When the reaction [C2H2N3]* + HfCp(NMe2)3 → NMe2* + [C2H2N3]Hf(C5H5)(NMe2)2 (HfCp(NMe2)3 = (cyclopentadienyl)tris(dimethylamido)hafnium) at a full inhibitor layer of 1,2,4-triazole (bound by triazole + OH* → C2H2N3* + H2O; 3.4 per nm²), less one molecule per cell, on amorphous SiO2 with 4.1 OH per nm² (1.45 nm² cell) is calculated with rev-vdW-DF2//r2SCAN+rVV10 (remark: not checked against measurements; a higher saddle may lie on the way; an unconfirmed saddle; one patch of a glass that a learned potential made; the slab has a lower form), the transition-state energy (relative to the separated reactants) is -0.20 eV and the activation barrier (from the adsorbed state) is 0.65 eV.
When the reaction Hf(NMe2)4 → Hf(NMe2)3* + NMe2* (Hf(NMe2)4 = tetrakis(dimethylamido)hafnium) at a full inhibitor layer of butylphosphonic acid (bound by BuPO3H2 → PC4H10O3* + ½ H2; 5.9 per nm²) on clean molybdenum (110) surface (A = 1.54 nm² per cell) is calculated with optB88-vdW//r2SCAN+rVV10 (remark: not checked against measurements; a structure isn't fully relaxed; a surface atom is drawn up, over an unknown barrier; an inhibitor lifts off the surface, over an unknown barrier; includes a rearrangement of the surface; its electronic state is in doubt; the inhibitors move aside, over an unknown barrier; the top may be a constrained point on the way into the layer), the transition-state energy (relative to the separated reactants) is 5.55 eV and the shift of the transition-state energy by the inhibitor (inhibited less uninhibited surface, each at its best site) is 8.31 eV.
When the reaction [C8H18O3P]* + Mo(CO)6 → [C8H18O3P]Mo(CO)5* + CO at a full inhibitor layer of octylphosphonic acid (bound by OctPO3H2 → PC8H18O3* + ½ H2; 5.4 per nm²), less one molecule per cell, on bare W(110) (1.48 nm² cell) is calculated with r2SCAN+rVV10 (remark: not checked against measurements; from a constrained structure, not a true saddle; the reference layer relaxed to a lower form), the transition-state energy (relative to the separated reactants) is 4.71 eV and the activation barrier (from the adsorbed state) is 5.25 eV.
When the reaction O-H* + Hf(NMe2)4 → O-Hf(NMe2)3* + HNMe2 (Hf(NMe2)4 = tetrakis(dimethylamido)hafnium) at a full inhibitor layer of aniline (bound by aniline + OH* → C6H6N* + H2O; 2.7 per nm²) on a-TiO2 with an OH site density of 4.1 sites/nm² (A = 1.46 nm² per cell) is calculated with rev-vdW-DF2//r2SCAN+rVV10 (remark: not checked against measurements; one patch of a glass that a learned potential made), the transition-state energy (relative to the separated reactants) is -0.89 eV, the activation barrier (from the adsorbed state) is 1.03 eV and the shift of the transition-state energy by the inhibitor (inhibited less uninhibited surface, each at its best site) is 0.88 eV.